formula; system; functional; remark; IAO partial charge on O in the ground state [e]
amorphous SiO₂ on an amorphous InGaZnO₄ substrate; "O atom (bonded to 1 Si at 1.64 Å and 2 In at 2.13 to 2.34 Å; 2.8 Å from the defect's centre; 0.1 Å into the amorphous SiO2 from the interface) at an O vacancy with added NH (charge 0; 1.6 Å into the amorphous InGaZnO4 from the interface) in a stack"; HSE06; one small model of the interface; -0.90